Within r2SCAN+rVV10//rev-vdW-DF2, the surface reaction CH₃CH₂CH₂* → CH₃CHCH₂* + H* on the Si-terminated IrSi(011) surface (axes b < a < c) (remark: the same calculation in rev-vdW-DF2 missed its lab check) is found to have an ETS − EIS, with the adsorbed reactant as initial state of 1.06 eV.
Within r2SCAN+rVV10//rev-vdW-DF2, the reaction Rh(C2H4)2(Cp)* → Rh(cyclo[CCHCHCHCH])(C2H4)2* + H* on Rh(111) precovered with 5.1 O per nm² (1.57 nm² cell) (remark: the same calculation in rev-vdW-DF2 missed its lab check on clean surfaces' barriers; the slab's lower magnetic state isn't used) is found to have an ETS − EIS, with the adsorbed reactant as initial state of 0.45 eV and a difference in gas-referenced transition-state energy between the covered and clean surfaces (covered − clean) of 0.02 eV.
the dissociation step *CHC → *CH + *C on the (111) facet of Ir was studied in r2SCAN+rVV10//rev-vdW-DF2 (remark: the same calculation in rev-vdW-DF2 missed its lab check), where its ETS − EIS, with the adsorbed reactant as initial state equals 0.73 eV.
Within optB88-vdW//rev-vdW-DF2, the reaction PO* → O* + P* on Co/Si-terminated CoSi(100) (remark: the same calculation in rev-vdW-DF2 missed its lab check) is found to have an ETS − EIS, with the adsorbed reactant as initial state of 0.22 eV.
the reaction CH2OH* → CH2* + OH* on Pt(111) was studied in r2SCAN+rVV10//rev-vdW-DF2 (remark: the same calculation in rev-vdW-DF2 missed its lab check), where its ETS − EIS, with the adsorbed reactant as initial state equals 1.35 eV.
CH₃C(CH₂)NC(CH₃)NC(CH₂)CH₂* → CH₃C(CH)NC(CH₃)NC(CH₂)CH₂* + H* on Cu(111) was studied in optB88-vdW//rev-vdW-DF2 (remark: the same calculation in rev-vdW-DF2 missed its lab check), where its ETS − EIS, with the adsorbed reactant as initial state equals 1.25 eV.
Within RPBE//rev-vdW-DF2, SiCl₃N(C(CH₃)(NCH(CH₃)₂))(CH(CH₃)₂)* → SiCl₂N(C(CH₃)(NCH(CH₃)₂))(CH(CH₃)₂)* + Cl* on the Ni/Si-terminated NiSi(111) surface (remark: a lower, chelated state may have been missed; the reactant is unbound in this method, so this means little) is found to have an ETS − EIS, with the adsorbed reactant as initial state of 0.95 eV.
Within rev-vdW-DF2, the surface reaction SiCl₂OC(CH₃)(CHC(CH₃)(O))(ads) → acac(ads) + SiCl₂(ads) on CsCl-type RuSi(110) with Ru/Si termination (acac: acetylacetonate) (remark: this method missed its lab check) is found to have an ETS − EIS, with the adsorbed reactant as initial state of 1.10 eV.
the surface dissociation step CH₃CH(CH₃)NH₂* + * → CH₃CH(CH₃)NH* + H* on Al/Ni-terminated NiAl(110) was studied in optB88-vdW//rev-vdW-DF2 (remark: the same calculation in rev-vdW-DF2 missed its lab check), where its ETS − EIS, with the adsorbed reactant as initial state equals 1.07 eV and its apparent activation barrier, referenced to the gas-phase reactant equals -0.13 eV.
Within r2SCAN+rVV10//rev-vdW-DF2, CH₃CH₂CHCH₂* → CH₃CHCHCH₂* + H* on Ru(0001) (remark: the same calculation in rev-vdW-DF2 missed its lab check) is found to have an ETS − EIS, with the adsorbed reactant as initial state of 0.37 eV and an apparent activation barrier, referenced to the gas-phase reactant of -1.54 eV.
decomposition of surface-bound CCC to C2* and a carbon adatom on Si-terminated C54 TiSi₂ (111) was studied in optB88-vdW//rev-vdW-DF2 (remark: the same calculation in rev-vdW-DF2 missed its lab check; the surface itself rearranges), where its ETS − EIS, with the adsorbed reactant as initial state equals 1.16 eV.
the ligand dissociation Al(CH₃CH(CH₂)CH₃)2F(ad) → Al(CH₃CH(CH₂)CH₃)F(ad) + CH₃CH(CH₂)CH₃(ad) on Al₃Ta(110) (Al-terminated) was studied in optB88-vdW//rev-vdW-DF2 (remark: the same calculation in rev-vdW-DF2 missed its lab check), where its ETS − EIS, with the adsorbed reactant as initial state equals 0.58 eV and its apparent activation barrier, referenced to the gas-phase reactant equals -1.39 eV.
the formation of EtCp_ads and H_ads from EtCpH_ads on the Mo(110) slab (EtCpH: 1-ethylcyclopentadiene) was studied in rev-vdW-DF2 (remark: this method missed its lab check), where its ETS − EIS, with the adsorbed reactant as initial state equals 0.25 eV and its apparent activation barrier, referenced to the gas-phase reactant equals -2.35 eV.
the surface dissociation step CH₃NC(CH₃)NCH₂* + * → CH₃NC(CH₃)NCH* + H* on Al/Co-terminated CoAl(110) was studied in rev-vdW-DF2 (remark: this method missed its lab check), where its ETS − EIS, with the adsorbed reactant as initial state equals 0.24 eV and its apparent activation barrier, referenced to the gas-phase reactant equals -2.79 eV.
the dissociation step *cyclo[CH(SiI₃)CHCHCHCH] → *C5H5 + *SiI₃ on TiSi(210) (Si-terminated, axes b < c < a) was studied in RPBE//rev-vdW-DF2 (remark: close to its periodic image, so may depend on the cell's size), where its ETS − EIS, with the adsorbed reactant as initial state equals 1.00 eV and its apparent activation barrier, referenced to the gas-phase reactant equals 0.67 eV.
the reaction CH3N* → CH2N* + H* on Si-terminated NiSi2(111) was studied in rev-vdW-DF2 (remark: this method missed its lab check), where its ETS − EIS, with the adsorbed reactant as initial state equals 0.57 eV.
the reaction acac* → CH3C(O)CHC(CH2)O* + H* on Sc/Si-terminated ScSi(010) (axes c < a < b) (acac: acetylacetonate) was studied in rev-vdW-DF2 (remark: this method missed its lab check; the program warned about an electronic state), where its ETS − EIS, with the adsorbed reactant as initial state equals 0.62 eV.
Within rev-vdW-DF2, the formation of Ta(HBr)(NH)Br₂* from Ta(NH₂)Br₃* on the N-terminated (101̄1) facet of ε-phase TaN (remark: this method missed its lab check; only an estimate, as no saddle converged) is found to have an ETS − EIS, with the adsorbed reactant as initial state of 1.81 eV.
Within RPBE//rev-vdW-DF2, the surface reaction MoO(OH)Cl₂(ad) → MoOCl₂(ad) + OH(ad) on Si-terminated MoSi₂(101̄1) (hexagonal phase) is found to have an ETS − EIS, with the adsorbed reactant as initial state of 0.30 eV.
Within rev-vdW-DF2, Rh(CO)* → Rh* + CO* on the Al/Rh-terminated (110) surface of RhAl (remark: this method missed its lab check) is found to have an ETS − EIS, with the adsorbed reactant as initial state of 0.42 eV.
CH₃CH* → CH₃* + CH* on the Si-terminated HfSi(210) surface (b < c < a) was studied in rev-vdW-DF2 (remark: this method missed its lab check), where its ETS − EIS, with the adsorbed reactant as initial state equals 1.55 eV.
the reaction CH3C(CH2)CH2* → CH3C(CH)CH2* + H* on Al/Sc-terminated Al3Sc(111) was studied in RPBE//rev-vdW-DF2, where its ETS − EIS, with the adsorbed reactant as initial state equals 1.01 eV.
the reaction MoN(CO)2* → Mo(CO)2* + N* on Mo/N-terminated β-Mo2N(001) was studied in r2SCAN+rVV10//rev-vdW-DF2 (remark: the same calculation in rev-vdW-DF2 missed its lab check; the barrier may be far too high, as the path may not begin at the reactant's lowest pose), where its ETS − EIS, with the adsorbed reactant as initial state equals 0.88 eV.
Within r2SCAN+rVV10//rev-vdW-DF2, the surface reaction AlBr₂Cl* → AlBrCl* + Br* on the Al-terminated γ-TiAl(110) surface (remark: the same calculation in rev-vdW-DF2 missed its lab check; the slab's lower magnetic state isn't used) is found to have an ETS − EIS, with the adsorbed reactant as initial state of 0.15 eV and an apparent activation barrier, referenced to the gas-phase reactant of -2.06 eV.